Calculated properties

* CuTi2(PO4)3 (Cc), start: r²SCAN: derived from DFT (r2SCAN) r²SCAN bandgap before the G₀W₀ correction 0.98 eV
* Li2Hg2O2(O2) (P-1): derived from DFT (r2SCAN) r²SCAN bandgap before the G₀W₀ correction 0.96 eV
* Bi2TeO6 (Cmce): derived from DFT (r2SCAN) r²SCAN bandgap before the G₀W₀ correction 2.04 eV
* ZnGe(NH3)2S3 (R3), start: r²SCAN: derived from DFT (r2SCAN) r²SCAN bandgap before the G₀W₀ correction 2.84 eV
* Cs5Li3Al6TiF30 (Cm): derived from DFT (r2SCAN) r²SCAN bandgap before the G₀W₀ correction 5.33 eV
* Na2Se2O7 (P-1): derived from DFT (r2SCAN) r²SCAN bandgap before the G₀W₀ correction 3.88 eV
* BaV2O2F8 (P-1): derived from DFT (r2SCAN) r²SCAN bandgap before the G₀W₀ correction 3.98 eV
* VB2O4 (P21), start: r²SCAN: DFT (r2SCAN) r²SCAN bandgap before the G₀W₀ correction 2.41 eV
* CsHgF2 (P4/mmm): derived from DFT (r2SCAN) r²SCAN bandgap before the G₀W₀ correction 2.23 eV
* cubic K2SiF6 (Fm-3m): derived from DFT (r2SCAN) r²SCAN bandgap before the G₀W₀ correction 8.60 eV
* rock-salt cobalt(II) oxide, start: r²SCAN: DFT (r2SCAN) r²SCAN bandgap before the G₀W₀ correction 0.95 eV
* La2CuO4 (Cmce), start: r²SCAN: DFT (r2SCAN) r²SCAN bandgap before the G₀W₀ correction 0.94 eV
* Mn2FeRuO6 (R3), start: r²SCAN: DFT (r2SCAN) r²SCAN bandgap before the G₀W₀ correction 0.33 eV
* Mg3Al3N5 (P1), start: r²SCAN: derived from DFT (r2SCAN) r²SCAN bandgap before the G₀W₀ correction 2.92 eV
* LiLu(NO3)3Cl (P1): derived from DFT (r2SCAN) r²SCAN bandgap before the G₀W₀ correction 4.39 eV
* ReSi18(NH)9(NH2)N20 (P1): derived from DFT (r2SCAN) r²SCAN bandgap before the G₀W₀ correction 1.89 eV